Calculated properties

compound; system; method; remark; result
metathesis reaction MoOF4 + Si2H6 → MoH(O)F3 + SiH3SiH2F in the gas phase; -; transition-state theory with Eckart tunneling on ωB97M-V//ωB97X-D3(BJ) (ωB97X-V for some structures); not checked against measurements; "log₁₀ reaction probability per collision (100 °C, high-pressure limit) -15.7; log₁₀ reaction probability per collision (200 °C, high-pressure limit) -13.4; log₁₀ reaction probability per collision (300 °C, high-pressure limit) -11.8; log₁₀ reaction probability per collision (400 °C, high-pressure limit) -10.8"
the gas-phase protolysis NbI5 + N2H4 → Nb(NH2NH)I4 + HI; -; transition-state theory with Eckart tunneling on ωB97M-V//ωB97X-D3(BJ); "this method missed its lab check on rates; overstated, as the saddle lies below the reactants"; "log₁₀ reaction probability per collision (100 °C, high-pressure limit) -0.1; log₁₀ reaction probability per collision (200 °C, high-pressure limit) -1.0; log₁₀ reaction probability per collision (300 °C, high-pressure limit) -2.0; log₁₀ reaction probability per collision (400 °C, high-pressure limit) -2.7"
bare molybdenum(110); "reaction Mo(NMe2)4 → C8H23MoN4* + H* (by C-H scission; Mo(NMe2)4 = tetrakis(dimethylamido)molybdenum) at a full inhibitor layer of acetic acid (bound by AcOH → C2H3O* + O* + ½ H2; 3.9 per nm²), surface cell area 1.54 nm², p = 10 Pa"; transition-state theory on rev-vdW-DF2//r²SCAN+rVV10; "not checked against measurements; an unconfirmed saddle; with estimated vibrations"; log10 of the reactive sticking probability at 250 °C -11.0
amorphous Si3N4 with surface densities of 4.3 NH2 and 4.3 NH per nm²; reaction N-H* + PCl3 → N-PCl2* + HCl, surface cell area 1.16 nm², p = 10 Pa; transition-state theory on HSE06-D3(BJ)//r²SCAN+rVV10; "r2SCAN+rVV10 missed its lab check on sticking probabilities; its edge-sharing tetrahedra may be unusually reactive; one patch of a glass that a learned potential made; the slab has a lower form"; log10 of the reactive sticking probability at 250 °C -0.2